[RPBE] RuSi (Pm-3m), silicon-on-ruthenium-site plus ruthenium monovacancy pair (remark: the same calculation in r2SCAN missed its lab check on diffusion in compounds; may depend on the cell's size): effective energy of formation of the defect at 300 °C, stoichiometric crystal = 3.08 eV
[r2SCAN meta-GGA] Al vacancy on Al-terminated θ-CuAl2(110), as-cleaved surface cell kept, top atoms shifted to the lowest minimum found (remark: not checked against measurements): effective formation energy with chemical potentials set by the stoichiometric bulk crystal at 300 °C = 0.49 eV
[RPBE] the Ta adatom on Al-terminated D022 Al3Ta(001), ideal cut, lowest-energy termination (remark: not checked against measurements; its lowest form is Ta on Al's site plus Al adatom; uses lower magnetic states in which it wasn't relaxed; this ideal face wouldn't be stable in equilibrium): effective formation energy with chemical potentials set by the stoichiometric bulk crystal at 300 °C = 0.88 eV
[r2SCAN meta-GGA] Si surface vacancy on MnP-structured PdSi(011) with Si termination, bulk-terminated, minimum-surface-energy termination (remark: not checked against measurements; this ideal face wouldn't be stable in equilibrium): effective formation energy with chemical potentials set by the stoichiometric bulk crystal at 300 °C = 0.27 eV
[RPBE] Si adatom on the Si-terminated (001) surface of I4/mmm Pt2Si, bulk-terminated, minimum-surface-energy termination (remark: not checked against measurements; this ideal face wouldn't be stable in equilibrium): effective formation energy with chemical potentials set by the stoichiometric bulk crystal at 300 °C = 1.81 eV
[r2SCAN meta-GGA] Y adatom on Al-terminated D019 Al3Y(10-11), bulk-terminated, minimum-surface-energy termination (remark: not checked against measurements; its lowest form is Y on Al's site plus Al adatom; uses lower magnetic states in which it wasn't relaxed; this ideal face wouldn't be stable in equilibrium): effective formation energy with chemical potentials set by the stoichiometric bulk crystal at 300 °C = 1.47 eV
[DFT (PBEsol)] PdAl (P213), aluminum-on-palladium-site plus palladium monovacancy pair (remark: the same calculation in r2SCAN missed its lab check on diffusion in compounds): effective energy of formation of the defect at 300 °C, stoichiometric crystal = 3.15 eV
[r2SCAN meta-GGA] Ni vacancy on the Al-terminated (111) surface of CsCl-type NiAl, bulk-terminated, minimum-surface-energy termination (remark: not checked against measurements; this ideal face wouldn't be stable in equilibrium): effective formation energy with chemical potentials set by the stoichiometric bulk crystal at 300 °C = 1.08 eV